Simulation summary

Crystal; Case; Functional; Remark; Result
a-InGaZnO (In:Ga:Zn = 1:1:2); "Zn atom (neighbours O at 1.86, 1.87 and 1.99 Å; nearest metal In at 2.70 Å; 2.47 Å from the defect) at an O vacancy holding one H (charge 0; as H on metal; the missing O was bonded to 1 In, 1 Ga and 2 Zn; nearest metals Ga at 1.8 Å, Zn at 2.3 Å, In at 2.5 Å, Zn at 2.5 Å and Ga at 3.4 Å)"; LAK on r2SCAN geometries; "a learned potential made the glass; this form is never the stable one in HSE06"; "site-projected s spin magnetisation (PAW sphere) 0.001 electrons; p-projected spin density integrated over the atomic PAW sphere 0.023 electrons; d-orbital spin population in the atom's PAW sphere 0.032 electrons"
a (001) superlattice of rutile TiO2 and ZrO2; 5 and 1 cation planes in turn, stress-free, space group Cmcm, the ideal rutile cell's axes a ≤ b; r2SCAN+rVV10; "not checked against measurements; the rutile cell can't hold a distortion that may lower it"; "cell parameter a 4.635 Å; cell length b 4.635 Å; unit cell parameter c 3.008 Å; unit-cell volume per formula unit (V/Z) 32.30 Å³; maximum deviation of the cell angles from 90° 0.7 degrees"